Simulation summary

## Mg2PdP in Fm-3m
r2SCAN, for the best-conducting or the mean polarisation results
photon energy at which the imaginary part of the interband dielectric function reaches 1 (highest-conductivity polarization or polarization average): 0.75 eV
lowest plasmon energy (best-conducting or mean polarization): 14.11 eV

## YOTeBr in #129
r2SCAN+rVV10, for the best-conducting or the mean polarisation results
photon energy at which the imaginary part of the interband dielectric function reaches 1 (highest-conductivity polarization or polarization average): 1.31 eV
lowest plasmon energy (best-conducting or mean polarization): 15.86 eV

## BiLu$_2$Cl$_2$ in #164
r2SCAN+rVV10, for the best-conducting or the mean polarisation results
photon energy at which the imaginary part of the interband dielectric function reaches 1 (highest-conductivity polarization or polarization average): 0.67 eV
lowest plasmon energy (best-conducting or mean polarization): 6.80 eV

## TlBa2TeO6 in I4/m
r2SCAN, for the best-conducting or the mean polarisation results
photon energy at which the imaginary part of the interband dielectric function reaches 1 (highest-conductivity polarization or polarization average): 1.99 eV
lowest plasmon energy (best-conducting or mean polarization): 1.24 eV

## LuTe in P63/mmc
r2SCAN+rVV10, for the best-conducting or the mean polarisation results
photon energy at which the imaginary part of the interband dielectric function reaches 1 (highest-conductivity polarization or polarization average): 0.42 eV
lowest plasmon energy (best-conducting or mean polarization): 16.69 eV

## YCaS$_2$ in #166
r2SCAN+rVV10, for the best-conducting or the mean polarisation results
photon energy at which the imaginary part of the interband dielectric function reaches 1 (highest-conductivity polarization or polarization average): 1.00 eV
lowest plasmon energy (best-conducting or mean polarization): 2.23 eV

## BiK in #74
r2SCAN, for the best-conducting or the mean polarisation results
photon energy at which the imaginary part of the interband dielectric function reaches 1 (highest-conductivity polarization or polarization average): 0.35 eV

## Cs$_4$Te$_2$Cl$_3$ in #139
r2SCAN+rVV10, for the best-conducting or the mean polarisation results
photon energy at which the imaginary part of the interband dielectric function reaches 1 (highest-conductivity polarization or polarization average): 0.39 eV
lowest plasmon energy (best-conducting or mean polarization): 2.77 eV

## IrLi$_2$F in #194
r2SCAN, for the best-conducting or the mean polarisation results
photon energy at which the imaginary part of the interband dielectric function reaches 1 (highest-conductivity polarization or polarization average): 1.53 eV
lowest plasmon energy (best-conducting or mean polarization): 1.61 eV

## Ag$_3$K$_2$Cl in #150
r2SCAN, for the best-conducting or the mean polarisation results
photon energy at which the imaginary part of the interband dielectric function reaches 1 (highest-conductivity polarization or polarization average): 0.48 eV
lowest plasmon energy (best-conducting or mean polarization): 3.26 eV

## HfBO in P-3m1
r2SCAN+rVV10, for the best-conducting or the mean polarisation results
photon energy at which the imaginary part of the interband dielectric function reaches 1 (highest-conductivity polarization or polarization average): 1.13 eV
lowest plasmon energy (best-conducting or mean polarization): 1.06 eV

## CsTh2Te6 in Amm2
r2SCAN+rVV10, for the best-conducting or the mean polarisation results
photon energy at which the imaginary part of the interband dielectric function reaches 1 (highest-conductivity polarization or polarization average): 1.24 eV

## LuCsI$_3$ in #194
r2SCAN+rVV10, for the best-conducting or the mean polarisation results
photon energy at which the imaginary part of the interband dielectric function reaches 1 (highest-conductivity polarization or polarization average): 0.48 eV
lowest plasmon energy (best-conducting or mean polarization): 1.65 eV

## KTh2Se6 in Immm
r2SCAN+rVV10, for the best-conducting or the mean polarisation results
photon energy at which the imaginary part of the interband dielectric function reaches 1 (highest-conductivity polarization or polarization average): 1.48 eV
lowest plasmon energy (best-conducting or mean polarization): 14.71 eV

## Ag$_3$Cs$_5$Cl$_4$ in #164
r2SCAN, for the best-conducting or the mean polarisation results
photon energy at which the imaginary part of the interband dielectric function reaches 1 (highest-conductivity polarization or polarization average): 0.52 eV
lowest plasmon energy (best-conducting or mean polarization): 2.18 eV

## In$_2$KS$_3$ in #164
r2SCAN+rVV10, for the best-conducting or the mean polarisation results
photon energy at which the imaginary part of the interband dielectric function reaches 1 (highest-conductivity polarization or polarization average): 1.31 eV
lowest plasmon energy (best-conducting or mean polarization): 1.64 eV